Computed values

HSE predicts that tetragonal germanium arsenide (remark: doubtful: it includes the strain energy of another functional's geometry) has an enthalpy of formation of 0.1 eV per atom.

SG4 gives tetragonal ordered Ba₀.₅Sr₀.₅CdSb₂ in P4mm (1/1 SL) an enthalpy of formation of -0.6 eV per atom.